First-principles data

RbMgRuCl6 (space group P312) / r²SCAN+rVV10 / formation enthalpy -1.6 eV atom⁻¹
RhCoLa2N (space group P4/mmm) / r2SCAN / formation enthalpy -0.8 eV atom⁻¹
PuNiHgO6 (space group C2/c) / r²SCAN+U / formation enthalpy -1.5 eV atom⁻¹
AgCoSe2O6 (space group Pna2_1) / r²SCAN+U / formation enthalpy -0.9 eV atom⁻¹
BiInBa4 (space group C2/c) / r2SCAN / formation enthalpy -0.7 eV atom⁻¹
ZnHgCuF6 (space group C2/c) / r²SCAN+U / formation enthalpy -2.0 eV atom⁻¹
PuCaNa2Cl8 (space group P2/m) / r²SCAN+U / formation enthalpy -2.2 eV atom⁻¹
W3UCs2O12 (space group P2/m) / r²SCAN+U / formation enthalpy -2.5 eV atom⁻¹
Mo4V (space group R-3m) / r2SCAN / formation enthalpy -0.1 eV atom⁻¹
Al3In8Ba3 (space group C2/m) / r2SCAN / formation enthalpy -0.4 eV atom⁻¹
Y2Ir3Ge5 (space group Ibam) / r2SCAN / formation enthalpy -0.8 eV atom⁻¹
C12H23NO4 (space group Cc) / r²SCAN+rVV10 / formation enthalpy -0.4 eV atom⁻¹
BiMgF5 (space group Immm) / r2SCAN / formation enthalpy -3.0 eV atom⁻¹
Cs2KGaAs2 (space group Ibam) / r²SCAN+rVV10 / formation enthalpy -0.6 eV atom⁻¹
SnInAg2Te4 (space group I-42m) / r²SCAN+rVV10 / formation enthalpy -0.2 eV atom⁻¹
ZnAu4Y2Ca (space group R-3m) / r2SCAN / formation enthalpy -0.8 eV atom⁻¹
Sc3Au2Al7 (space group R-3m) / r2SCAN / formation enthalpy -0.5 eV atom⁻¹
GaVRu2 (space group Fm-3m) / r2SCAN / formation enthalpy -0.6 eV atom⁻¹
FeLaRaO4 (space group I4mm) / r²SCAN+U / formation enthalpy -2.8 eV atom⁻¹
Tc2Ba3O7 (space group I4/mmm) / r2SCAN / formation enthalpy -2.5 eV atom⁻¹
CuCeTlS3 (space group Cmcm) / r2SCAN / formation enthalpy -1.3 eV atom⁻¹
GaZn2Ag9 (space group P4/mmm) / r2SCAN / formation enthalpy 0.0 eV atom⁻¹
HfCo2Ge (space group Fm-3m) / r2SCAN / formation enthalpy -0.4 eV atom⁻¹
CdSr6Li2 (space group Fmmm) / r2SCAN / formation enthalpy -0.1 eV atom⁻¹